First-principles data

## CdSnZn2Te4 (I-4, No. 82), (100) facet, film thickness 13.0 Å
LDA results
remark: doubtful: the cells may differ in a second way, such as a distortion that only some of them made, so their differences needn't come from the stated change
electron affinity χ: 4.32 eV

## GdCrO4, (110)-oriented film, roughly 10 angstroms thick
HSE06 results
remark: doubtful
electron affinity χ: 6.03 eV

## Ag2HgGeTe4 (I-42m, No. 121), (100) facet, film thickness 9.5 Å
GGA-PBEsol results
electron affinity χ: 4.84 eV

## AgAlSe2 (P3m1, No. 156), (11-20) facet, film thickness 3.7 Å
r²SCAN results
electron affinity χ: 3.21 eV

## PbSnTe2 (R-3m, No. 166), (11-20) facet, film thickness 11.2 Å
SCAN results
electron affinity χ: 4.34 eV

## NaPbIrH6 (F-43m, No. 216), (110) facet, film thickness 10.4 Å
HISS results
electron affinity χ: 2.41 eV

## BeZnGe2As4 (I-4, No. 82), (100) facet, film thickness 8.3 Å
SOGGA results
electron affinity χ: 4.49 eV

## TeS2 (C2, No. 5), 2D sheet, layer number N = 1
TASK results
electron affinity χ: 3.23 eV